Formula  Space group  System  Theory  net magnetic moment μ [μB/atom]
Ba2AgNiSb2  P-6m2  -  PBEsol+SOC  0.0
AlFe₂Hf  Pm3̄m, #221  -  PBEsol  0.1
AlTiV  I4mm, #107  in the unit cell of CoVAl  PBEsol  0.1
VSn3Se8  P-3m1  -2.25% biaxial strain in the (0001) plane, other dimensions held  HSE06+D3(BJ)  0.1